Computed values

When a Ga atom (bonded to 4 O; 3.02 Å from the defect) at an O vacancy (charge 0; the missing O was bonded to 2 In and 1 Zn; nearest metals Zn at 1.6 Å, In at 1.9 Å, In at 2.5 Å, Ga at 3.0 Å and Ga at 3.5 Å) in low-density a-InGaZnO<sub>4</sub> model with ρ = 4.75 g·cm⁻³ is calculated with r2SCAN (remark: such values missed their lab check; a learned potential made the glass), the ⁷¹Ga quadrupole coupling C_Q (eQV_zz/h) is -17.7 MHz and the quadrupolar asymmetry is 0.66.